Calculated properties

scalar-relativistic r²SCAN run on isolated system of one neutral helium atom and one neutral cadmium atom, lowest electronic state found, spin-unrestricted finished: N↑ − N↓ at 0.3 Å separation = 2, N↑ − N↓ at 0.35 Å separation = 0.00, N↑ − N↓ at 0.4 Å separation = 0.00, N↑ − N↓ at 0.45 Å separation = 0.00, N↑ − N↓ at 0.5 Å separation = 0.00, N↑ − N↓ at 0.6 Å separation = 0.00
scalar-relativistic r²SCAN run on isolated system of one neutral gallium atom and one neutral palladium atom, lowest electronic state found, spin-unrestricted finished: N↑ − N↓ at 1.3 Å separation = 1, N↑ − N↓ at 1.4 Å separation = 1, N↑ − N↓ at 1.5 Å separation = 1, N↑ − N↓ at 1.6 Å separation = 1, N↑ − N↓ at 1.8 Å separation = 1, N↑ − N↓ at 2 Å separation = 1
scalar-relativistic r²SCAN run on isolated system of one neutral yttrium atom and one neutral ruthenium atom, lowest electronic state found, spin-unrestricted (remark: spin-contaminated, so the true ground state's may differ) finished: N↑ − N↓ at 0.4 Å separation = 1
scalar-relativistic r²SCAN run on isolated system of one neutral krypton atom and one neutral molybdenum atom, lowest electronic state found, spin-unrestricted finished: N↑ − N↓ at 0.3 Å separation = 2, N↑ − N↓ at 0.35 Å separation = 0.00, N↑ − N↓ at 0.4 Å separation = 0.00, N↑ − N↓ at 0.45 Å separation = 0.00, N↑ − N↓ at 0.5 Å separation = 2, N↑ − N↓ at 0.6 Å separation = 2
scalar-relativistic r²SCAN run on isolated system of one neutral beryllium atom and one neutral cesium atom, lowest electronic state found, spin-unrestricted finished: N↑ − N↓ at 2.6 Å separation = 1, N↑ − N↓ at 2.8 Å separation = 1, N↑ − N↓ at 3 Å separation = 1, N↑ − N↓ at 3.25 Å separation = 1
scalar-relativistic ωB97M-V run on isolated system of one neutral niobium atom and one neutral iodine atom, lowest electronic state found, spin-unrestricted (remark: unlike r2SCAN's) finished: N↑ − N↓ at 1.5 Å separation = 2, N↑ − N↓ at 1.6 Å separation = 2, N↑ − N↓ at 1.8 Å separation = 2, N↑ − N↓ at 2 Å separation = 2
scalar-relativistic r²SCAN run on an isolated pair of neutral As and Ru atoms, lowest electronic state found, spin-unrestricted finished: N↑ − N↓ at 0.35 Å separation = 1, N↑ − N↓ at 0.4 Å separation = 1, N↑ − N↓ at 0.45 Å separation = 1, N↑ − N↓ at 0.5 Å separation = 3, N↑ − N↓ at 0.6 Å separation = 1, N↑ − N↓ at 0.7 Å separation = 1
scalar-relativistic MP2 run on isolated system of one neutral phosphorus atom and one neutral scandium atom, lowest electronic state found, spin-unrestricted (remark: unlike r2SCAN's) finished: N↑ − N↓ at 0.7 Å separation = 4, N↑ − N↓ at 1.2 Å separation = 0.00, N↑ − N↓ at 1.6 Å separation = 2
scalar-relativistic r²SCAN run on an isolated pair of neutral B and Ni atoms, lowest electronic state found, spin-unrestricted finished: N↑ − N↓ at 0.8 Å separation = 1, N↑ − N↓ at 0.9 Å separation = 1, N↑ − N↓ at 1 Å separation = 1, N↑ − N↓ at 1.1 Å separation = 1, N↑ − N↓ at 1.2 Å separation = 1, N↑ − N↓ at 1.3 Å separation = 1
scalar-relativistic r²SCAN run on isolated system of one neutral hydrogen atom and one neutral silver atom, lowest electronic state found, spin-unrestricted finished: N↑ − N↓ at 1.2 Å separation = 0.00, N↑ − N↓ at 1.3 Å separation = 0.00
scalar-relativistic ωB97M-V run on isolated system of one neutral silicon atom and one neutral molybdenum atom, lowest electronic state found, spin-unrestricted (remark: unlike r2SCAN's) finished: N↑ − N↓ at 1.4 Å separation = 2, N↑ − N↓ at 1.5 Å separation = 2, N↑ − N↓ at 1.6 Å separation = 2, N↑ − N↓ at 1.8 Å separation = 2, N↑ − N↓ at 2 Å separation = 2, N↑ − N↓ at 2.2 Å separation = 2
scalar-relativistic Hartree-Fock run on isolated system of one neutral arsenic atom and one neutral lutetium atom, lowest electronic state found, spin-unrestricted (remark: unlike r2SCAN's) finished: N↑ − N↓ at 1.6 Å separation = 2
scalar-relativistic ωB97M-V run on isolated system of one neutral cadmium atom and one neutral hafnium atom, lowest electronic state found, spin-unrestricted (remark: unlike r2SCAN's) finished: N↑ − N↓ at 2 Å separation = 2
scalar-relativistic CCSD(T) run on isolated system of one neutral carbon atom and one neutral tantalum atom, lowest electronic state found, spin-unrestricted (remark: unlike r2SCAN's) finished: N↑ − N↓ at 1 Å separation = 1
scalar-relativistic r²SCAN run on single gas-phase pair of neutral Na atoms, lowest electronic state found, spin-unrestricted finished: N↑ − N↓ at 2.6 Å separation = 0.00
scalar-relativistic ωB97M-V run on isolated system of one neutral hydrogen atom and one neutral tantalum atom, lowest electronic state found, spin-unrestricted (remark: unlike r2SCAN's) finished: N↑ − N↓ at 1.4 Å separation = 2
scalar-relativistic r²SCAN run on isolated system of one neutral krypton atom and one neutral thallium atom, lowest electronic state found, spin-unrestricted finished: N↑ − N↓ at 0.8 Å separation = 1, N↑ − N↓ at 0.9 Å separation = 1, N↑ − N↓ at 1 Å separation = 1, N↑ − N↓ at 1.1 Å separation = 1, N↑ − N↓ at 1.2 Å separation = 1, N↑ − N↓ at 1.3 Å separation = 1
scalar-relativistic r²SCAN run on isolated system of one neutral iridium atom and one neutral thallium atom, lowest electronic state found, spin-unrestricted (remark: spin-contaminated, so the true ground state's may differ) finished: N↑ − N↓ at 0.45 Å separation = 0.00
scalar-relativistic r²SCAN run on isolated system of one neutral helium atom and one neutral yttrium atom, lowest electronic state found, spin-unrestricted (remark: spin-contaminated, so the true ground state's may differ) finished: N↑ − N↓ at 1.8 Å separation = 1, N↑ − N↓ at 2 Å separation = 1, N↑ − N↓ at 2.2 Å separation = 1, N↑ − N↓ at 2.4 Å separation = 1, N↑ − N↓ at 2.6 Å separation = 1, N↑ − N↓ at 2.8 Å separation = 1
scalar-relativistic Hartree-Fock run on isolated system of one neutral gallium atom and one neutral ruthenium atom, lowest electronic state found, spin-unrestricted (remark: unlike r2SCAN's) finished: N↑ − N↓ at 1.4 Å separation = 3, N↑ − N↓ at 1.5 Å separation = 3, N↑ − N↓ at 1.6 Å separation = 3, N↑ − N↓ at 1.8 Å separation = 3, N↑ − N↓ at 2 Å separation = 3
scalar-relativistic PBE0 run on isolated system of one neutral scandium atom and one neutral tungsten atom, lowest electronic state found, spin-unrestricted (remark: unlike r2SCAN's) finished: N↑ − N↓ at 1.6 Å separation = 3
scalar-relativistic r²SCAN run on isolated system of one neutral titanium atom and one neutral tellurium atom, lowest electronic state found, spin-unrestricted finished: N↑ − N↓ at 2.2 Å separation = 2
scalar-relativistic CCSD(T) run on isolated system of one neutral chlorine atom and one neutral osmium atom, lowest electronic state found, spin-unrestricted (remark: unlike r2SCAN's) finished: N↑ − N↓ at 0.9 Å separation = 1
scalar-relativistic r²SCAN run on isolated system of one neutral yttrium atom and one neutral tellurium atom, lowest electronic state found, spin-unrestricted finished: N↑ − N↓ at 0.35 Å separation = 3, N↑ − N↓ at 0.4 Å separation = 1, N↑ − N↓ at 0.45 Å separation = 1, N↑ − N↓ at 0.5 Å separation = 5, N↑ − N↓ at 0.6 Å separation = 1, N↑ − N↓ at 0.7 Å separation = 1